Computed values

Crystal & Symmetry & Case & Functional & Result \\
\hline
cubic Mn4N & Pm-3m & Bi substituting for Mn (12-fold site), with 6.25% bismuth & PBEsol+DMFT & long-time d-shell moment in the paramagnet (maximum over sites) 2.356 Bohr magnetons; maximum instantaneous local moment of a d shell 3.004 Bohr magnetons \\
monoclinic ordered Ge0.5Si0.5O2 & P21/c & (001) surface plane, 9.4 Å thin film & AM05 & conduction band minimum below the vacuum level 4.3 eV \\
Ti2CO & - & (110) film, about 8 Å thick, with Mn for the outermost Ti & r²SCAN & mean density of states in a window of roughly ±0.2 eV centred on EF 0.254 states/eV per atom; DOS spin polarization near EF -6.69 %; largest atomic spin magnetic moment 3.866 Bohr magnetons \\
tetragonal Au3Ag & I4/mmm & (100) surface plane, 8.1 Å thin film & r²SCAN+SOC & electron work function 4.8 eV \\
Nb12Bi3Sb & Fm-3 & - & r²SCAN & density 10.20 g/cc; mean NN distance 2.732 Å; a-axis length 10.67 Å; average distance between Bi and its 12 nearest neighbours 2.991 Å; average distance between Sb and its 12 nearest neighbours 2.953 Å \\
monoclinic ordered In0.8Ga0.2As0.6Sb0.4 & Cm & (010) surface plane, 8.7 Å thin film & HSE & conduction band minimum below the vacuum level 3.7 eV \\
Hf2SnSe6 & C2/m & - & r²SCAN+D3(BJ) & volume per atom 26 Å^3/atom \\
YCu6O8 & Fm-3m & neutral Y vacancy, 60-atom cell, from the pure elements & MACE-MPA-0 (machine-learned potential) & ΔEf 10.9 eV \\